First-principles data

1. Ti2Si3 in Fmmm, Ti-site Sc (11-fold site), 1 out of 12: r2SCAN+SOC density of states within about 0.4 eV of the Fermi level 0.344 states/eV per atom
2. CrKSeTe in R3m, (11-20) surface, 5.9 Å thin film: r²SCAN largest spin moment on one atom 3.370 μB
3. Zn2Rh3Mo in P4/mmm: r²SCAN energy of formation -0.36 eV/atom
4. Ta2W2C3Si in C2/m, (010) surface, 4.6 Å film: PBEsol density of states within about 0.2 eV of the Fermi level 0.550 states/eV per atom
5. SnVS2Se2 in P-3m1, Sn-site In, 1 out of 4: rVV10 density of states within about 0.4 eV of the Fermi level 0.531 states/eV per atom, spin polarisation near the Fermi level 54.20 %, net spin moment of the cell 3.703 μB, largest spin moment on one atom 1.156 μB
6. Au3In2Bi2 in C2/m, (001) surface, 5.7 Å film: PBEsol surface energy 0.30 J/m2
7. ZnHgMg2S4 in P3m1, (11-20) surface, 8.0 Å thin film: PBEsol+D3(BJ) calculated band gap 2.33 eV
8. Sn2AuRh in P-3m1, Rh-site Ru, 1 out of 9: PET-OMat-S (machine-learned potential) substitution energy 0.91 eV
9. AgSn in I4/m, (100) surface, 15.9 Å film: PBEsol surface energy 0.69 J/m2
10. Al3Ga2InSb6 in Cm, Ga-site Si (site 2 of 2), 1 out of 6: PET-MAD-S 1.6+D3(BJ) (machine-learned potential) substitution energy 0.91 eV
11. InV4Nb in F-43m: LDA density of states within about 0.4 eV of the Fermi level 1.265 states/eV per atom
12. Cu5AuSn2 in Amm2, As substituting for Sn (site 2 of 2), 12.5% As: r²SCAN lattice constant a 4.281 Å, lattice constant b 5.693 Å, lattice constant c 9.791 Å, mean distance from the doped site to its 12 nearest neighbours 2.782 Å, change in volume per atom -0.860 %